hybrid DFT (HSE06) run on C₄₀H₂₄F₄N₂O₈Rh₂ in P-1, triclinic finished: calculated smallest direct gap = 2.08 eV, calculated E_g^SOC = 2.04 eV
hybrid DFT (HSE06) run on SrMoF₅ in C2/c, monoclinic finished: calculated smallest direct gap = 3.88 eV